{"compound": "tetragonal PdAu₃", "space_group": "I4/mmm", "method": "r2SCAN", "density of states within about 0.2 eV of the Fermi energy [states/eV per atom]": 0.299, "average Fermi velocity [10⁵ m/s]": 9.882, "direction-averaged ω_p [eV]": 7.158, "intraband plasma energy for polarisation parallel to the basal plane [eV]": 7.114, "free-carrier plasma energy in the c direction [eV]": 7.245, "ρ_0λ averaged over transport directions [10⁻¹⁶ Ω m²]": 10.40}
{"compound": "body-centered cubic Ba", "system": "+3% biaxial strain parallel to (001)", "method": "PBEsol", "density of states within about 0.2 eV of the Fermi energy [states/eV per atom]": 1.295, "average Fermi velocity [10⁵ m/s]": 3.684, "direction-averaged ω_p [eV]": 2.886, "intraband plasma energy for polarisation parallel to the basal plane [eV]": 2.911, "free-carrier plasma energy in the c direction [eV]": 2.837, "ρ_0λ averaged over transport directions [10⁻¹⁶ Ω m²]": 24.20}
{"compound": "tetragonal HfNbCu₂Si₄", "space_group": "P4mm", "system": "using the TiNbCu₂Si₄ cell parameters", "method": "r2SCAN", "density of states within about 0.2 eV of the Fermi energy [states/eV per atom]": 0.178}
{"compound": "Ta3VW4", "space_group": "Cmmm", "method": "PBEsol", "density of states within about 0.2 eV of the Fermi energy [states/eV per atom]": 0.780, "G_VRH [GPa]": 72.76, "isotropic Young's modulus in the Voigt–Reuss–Hill (VRH) scheme [GPa]": 199.7, "Poisson's ratio (Voigt–Reuss–Hill average)": 0.373, "aggregate compressional wave velocity V_P [km s⁻¹]": 4.554, "transverse sound velocity v_t of the polycrystalline aggregate [km s⁻¹]": 2.052}
{"compound": "tetragonal MnCo₃Ga₄", "space_group": "P4/mmm", "system": "uniaxial strain ε = +1% along [001]", "method": "PBEsol+SOC", "density of states within about 0.2 eV of the Fermi energy [states/eV per atom]": 0.570, "highest spin moment of any atom [Bohr magnetons]": 2.518, "highest atom-resolved orbital moment m_L in absolute value [Bohr magnetons]": 0.026}
{"compound": "tetragonal In₂SbSe", "space_group": "P4/mmm", "system": "using the In₂SbTe cell parameters", "method": "PBEsol", "density of states within about 0.2 eV of the Fermi energy [states/eV per atom]": 0.381, "average Fermi velocity [10⁵ m/s]": 8.898}
{"compound": "hexagonal Ti₂CuAg₃", "space_group": "P-6m2", "system": "biaxially strained by +1.5% in the (11-20) plane, cell otherwise fixed", "method": "r2SCAN", "density of states within about 0.2 eV of the Fermi energy [states/eV per atom]": 0.728, "strain energy [meV/atom]": 6.152, "⟨σ_∥⟩ (tension positive) [GPa]": 3.931}
{"compound": "orthorhombic MoPt₃", "space_group": "Pmmn", "method": "PBEsol", "density of states within about 0.2 eV of the Fermi energy [states/eV per atom]": 0.713}
{"compound": "tetragonal Zr₂Au₃", "space_group": "P4/nmm", "method": "PBEsol", "density of states within about 0.2 eV of the Fermi energy [states/eV per atom]": 0.484}
{"compound": "Fe3Ga", "space_group": "Immm", "system": "-1% uniaxial strain along [010]", "method": "LDA (VWN)", "density of states within about 0.2 eV of the Fermi energy [states/eV per atom]": 0.838, "average Fermi velocity [10⁵ m/s]": 2.747, "electron spin polarization in an energy window around E_F [%]": -27.10, "highest spin moment of any atom [Bohr magnetons]": 2.263, "experimental value": "unstrained Fe3Ga (Fm-3m): ordered moment 2.18 μB (for Fe, 298 K, site D)"}
{"compound": "rhombohedral W₄Nb₃", "space_group": "R3m", "method": "LDA", "density of states within about 0.2 eV of the Fermi energy [states/eV per atom]": 0.474}
{"compound": "cubic MoAl", "space_group": "Pm-3m", "method": "r2SCAN", "density of states within about 0.2 eV of the Fermi energy [states/eV per atom]": 1.320, "average Fermi velocity [10⁵ m/s]": 4.535}